Calculated properties

| formula | symmetry | system | method | remark | result |
|---|---|---|---|---|---|
| La9Ga4 | I4/m | - | PBEsol | - | ΔEf -0.4 eV per atom |
| Co3Zn | R-3m | (11-20) surface, 5.0 Å slab | HISS | doubtful: the run may have ended in a false, metastable or unconverged electronic or spin state | D(E) averaged from about 0.2 eV below to about 0.2 eV above EF 0.205 states/eV per atom; spin polarization near the Fermi level 30.56 %; maximum local spin moment 2.312 μ_B |
| RuCo3NiAg3 | P1 | - | PET-OMat-S (machine-learned potential) | - | polycrystalline shear modulus in the Voigt-Reuss-Hill approximation 49.25 GPa; modulus of elasticity (Hill average) 132.2 GPa; highest phonon frequency at q = 0 for the cell used in the calculation 268.0 cm-1; enthalpy of mixing ΔH_mix from the Cm end members RuCo4Ag3 and RuNi4Ag3 -1.024 meV per atom; ν_VRH 0.342; polycrystalline longitudinal elastic wave velocity vl 4.557 km s⁻¹ |
| β-RbCrCl3 | - | (1 0 0) surface, 18.0 Å slab | r2SCAN | not the ground state | total magnetic moment per atom 0.8 μ_B/atom |